Calculated properties

crystal & space group & system & theory & result \\
\hline
C1 Hf3 N3 Zr1 & #71 & - & DFT-PBEsol & lowest zone-center optical phonon frequency (negative if imaginary) 136.8 cm⁻¹; λ 0.483; electron MFP at room temperature 8.561 nm \\
Ag1 In1 O8 Te2 & #12 & -1.5% biaxial strain in the (001) plane & PET-MAD-S 1.6 (machine-learned potential) & lowest zone-center optical phonon frequency (negative if imaginary) 59.15 cm⁻¹ \\
chalcopyrite CdGeP2 & I-42d & -2% biaxial strain in the (110) plane & HISS & lowest zone-center optical phonon frequency (negative if imaginary) 70.24 cm⁻¹ \\
Ir5 Pt1 & #65 & - & vdW-DF2 & lowest zone-center optical phonon frequency (negative if imaginary) 88.58 cm⁻¹ \\